Within rev-vdW-DF2, a neutral chromium-on-molybdenum antisite defect (site 1 of 2) in hexagonal CrMo₃N₄ (space group P6̄m2) (32 atoms/cell) (remark: doubtful) is found to have a density of states within about 0.4 eV of the Fermi level of 0.590 states/eV per atom.
Li21AlGa13 (space group R3) was studied in MS2, where its density of states within about 0.4 eV of the Fermi level equals 0.178 states/eV per atom.